Simulation summary

Formula	Space group	Case	Functional	Result
CdAl4As4Se	Cm	-	PBEsol	reciprocal of the direction-averaged inverse hole effective mass 0.254 m0; median ħω of optical transitions 4.290 eV
In2Ga2N3As	P3m1	point defect Ge_As, 1 in 4	LDA	density of states N(E) averaged over approximately EF ± 0.4 eV 0.096 states/eV per atom
BaTa2Se6	C2/m	-	HSE06	conduction-band effective mass 0.78 m0
Mg2Ag3In	P-3m1	(10-10) surface, 12.2 Å film	r2SCAN	calculated band gap 0.00 eV
Si	C2/m	(100) surface, 12.0 Å film, hydrogen-capped	rVV10	EA 3.74 eV
Ta3Nb4Rh	-	(110) film, about 9 Å thick	PBEsol	lattice constant a 4.595 angstrom; length of lattice vector b 12.93 angstrom; avg. NN distance rNN 2.716 angstrom; height difference Δz between the highest and lowest atoms 6.846 angstrom
HfRu6Zn	P-6m2	-	WC	density of states N(E) averaged over approximately EF ± 0.4 eV 1.148 states/eV per atom
La4Au2Ag3	P-3m1	(10-10) surface, 8.8 Å film	BLYP	density of states N(E) averaged over approximately EF ± 0.2 eV 0.915 states/eV per atom
TiTaMoIr	-	film with its surfaces parallel to the (110) planes, about 9 Å thick, with Co for the outermost Ir	HSE06	density of states N(E) averaged over approximately EF ± 0.2 eV 0.476 states/eV per atom
ordered Hf2.5Ti0.5Ni2Zn	I4/mmm	-	PBEsol	volume per atom 15.7 A^3/atom
ThTlAuS3	Cmcm	-	PBE0	median ħω of optical transitions 6.113 eV
TlHF2	I4/mcm	(100) surface, 14.6 Å film	r2SCAN	surface energy 0.18 J m⁻²